First-principles data

Formula; Case; Functional; Remark; Result
saddle point for the gas-phase SnHCl + H₂ → SnH₂ + HCl protonolysis reaction; singlet pathway; ωB97X-D3(BJ); -; "absolute frequency of the imaginary mode 890 cm^-1; Sn–H distance for the extra bond between the two reactants 2.19 Å; Mayer bond order of the additional Sn–H bond between the two reactants 0.14; overall charge on the first reactant's atoms by Hirshfeld (stockholder) partitioning 0.01 e"
β-Si3N4(0001) with 6.0 NH2 and 6.0 NH per nm²; "band of the C-H stretch of CH3 bonded to N (mixed with the antisymmetric C-H stretch of CH3 bonded to N; the higher in wavenumber of 2 such; 2 modes per cell) at the reacting site before the step N-Hf(NH2)(NMe2)2* + NH3 → N-Hf(NH2)2(NMe2)* + HNMe2 (earlier: Hf(NMe2)4 binds at N-H and loses NMe2 as HNMe2, then NH3 replaces the grafted group's NMe2 with NH2, releasing HNMe2), 1.5 nm² cell"; PBEsol; such values missed their lab check in r2SCAN+rVV10; harmonic freq. (intensity-weighted avg.) 3003 cm^-1